First-principles data

Calculations on trigonal PtSeTe (P$\bar{3}$m1) with optB88-vdW (remark: without LO-TO splitting) yield a highest zone-center phonon of 199 cm⁻¹.
Calculations on tetragonal Ca$_3$GaN$_3$ (P4/mmm) with r2SCAN meta-GGA (remark: without LO-TO splitting) yield a highest zone-center phonon of 825 cm⁻¹.
With DFT (PBEsol), we obtain for BaHfN2 (P4/nmm) (remark: without LO-TO splitting) a highest zone-center phonon of 706 cm⁻¹.
With HSE12s, we obtain for awaruite (Ni$_3$Fe) (+2.4% biaxial strain in the (001) plane) (remark: without LO-TO splitting) a highest zone-center phonon of 282 cm⁻¹.
With r2SCAN meta-GGA, we obtain for CsKSe (F-43m) (remark: without LO-TO splitting) a highest zone-center phonon of 100 cm⁻¹.
Calculations on lithium niobate-type ZnGeO$_3$ (-2% uniaxial strain along [11-20]) with r2SCAN meta-GGA (remark: without LO-TO splitting) yield a highest zone-center phonon of 763 cm⁻¹.
With r²SCAN+D3(BJ)-ATM, we obtain for orthorhombic CsBi$_2$F$_7$ (Cmmm) (at 7.5 GPa) (remark: without LO-TO splitting) a highest zone-center phonon of 524 cm⁻¹.
Calculations on orthorhombic RbCa$_2$Cl$_5$ (Immm) with HSE06 hybrid DFT (remark: without LO-TO splitting) yield a highest zone-center phonon of 245 cm⁻¹.